Simulation summary

PBEsol ΔSCF on r²SCAN+rVV10 geometries run on fully dehydroxylated α-quartz SiO2(0001) face with surface siloxane bridges, C atom (in C3H8N; bonded to 3 H and N) of the adsorbed product of the step Hf(NEtMe)4 → Hf(NEtMe)3* + NEtMe*, θ = 0.70 nm⁻² (remark: its lab check passed, but had no case like this; the product may have lower forms) finished: binding energy Eb of the carbon 1s level with respect to the vacuum level of the surface without adsorbates (calibrated to one measured line) = 291.52 eV